DFT results

HSE06 run on Al3BC in P63/mmc finished: theoretical lowest direct bandgap = 2.35 eV, bandgap calculated with spin–orbit coupling (SOC) = 0.99 eV
r2SCAN+rVV10 run on Ba1 La4 S5 in C2/m finished: L* = 51, CIELAB a* = 14, CIELAB yellow-blue coordinate b* = 10, colour coordinate C* (CIELAB) = 17
r²SCAN run on Ir1 Mo4 Nb5 in P4/mmm finished: average volume per atom = 16.6 A^3/atom
r²SCAN run on Ca1 Ga12 Pt6 in R-3m finished: N(EF) = 0.17 per eV per atom
r²SCAN run on Bi2 K2 O5 in P1 finished: average volume per atom = 19.5 A^3/atom
r²SCAN run on Ag1 La2 Rh4 Sn3 in P-4m2 finished: average Bader volume per La atom = 22.4 Å3, average Bader volume per Rh atom = 22.0 Å3, average Bader volume per Ag atom = 19.3 Å3, average Bader volume per Sn atom = 20.8 Å3
r2SCAN+rVV10 run on Cs2Ag2ZrSe4 in C222 finished: electron effective mass mn* (density of states) = 0.62 mₑ, effective DOS Nc (T = 300 K) = 1.2e+19 cm⁻³, energy separation to the next conduction band = 0.60 eV, mh = 0.94 mₑ, mh* (DOS) = 2.5 mₑ, hole effective density of states (Nv) at 300 K = 1e+20 cm⁻³
r²SCAN run on Ir2 Ni3 Pt2 in C2/m finished: net spin moment = 0.59 μB per atom
r²SCAN run on N1 Pd1 Ti3 in Imma finished: interband ε2 at 3 eV = 16, interband ε2 at 5 eV = 8.3
r2SCAN shifted to the HSE06 gap + SOC run on Cl8 H2 I1 Rb1 in P-1 finished: photon energy hν at the 1 per micron onset of direct absorption = 2.89 eV, theoretical absorption edge offset above Eg = 0.00 eV, photon energy hν at the 10 per micron onset of direct absorption = 2.89 eV, optical absorption coefficient for vertical transitions at a wavelength of 589 nm = 0.00 per μm, η_max of an ideal 0.5 μm thick solar cell (direct transitions only) = 5.9 %
r2SCAN+U run on F12 Sr1 Tl2 V3 in C2/m finished: spin polarization of the current = 100 %
r²SCAN run on Ca1 Si4 Y1 in I-4m2 finished: R(450 nm) = 49 %, R(550 nm) = 54 %, R(633 nm) = 57 %, R(650 nm) = 58 %